PBEsol run on Mo (Im-3m), solute Mn on the (110) surface, unreconstructed, with the step along [1-11], on the vicinal (5 4 -1) surface with terraces 11.5 Å wide, one Mn per 8.1 Å of step, with Mn in place of a top-layer Mo atom in the terrace's middle finished: z − z(unrelaxed terrace) = -0.17 angstrom, nearest Mn–Mo separation = 2.59 angstrom
PBEsol run on Cu (Fm-3m), solute Mo on the (111) surface, unreconstructed, with the A step (close-packed, with a square microfacet), on the vicinal (557) surface with terraces 12.4 Å wide, one Mo per 7.6 Å of step, with Mo as an adatom on the terrace, in an hcp hollow finished: z − z(unrelaxed terrace) = 1.94 angstrom, nearest Mo–Cu separation = 2.50 angstrom
PBEsol run on Ru (P6_3/mmc), copper impurity atom on the (0001) facet, Cu dopant in a topmost-layer Ru site midway across the terrace, line density 1 per 8.1 Å of step, close-packed B step (triangular riser), non-reconstructed (01-19) vicinal face, A-B step alternation, 10.5 Å mean terrace width finished: z − z(unrelaxed terrace) = 0.02 angstrom, nearest Cu–Ru separation = 2.64 angstrom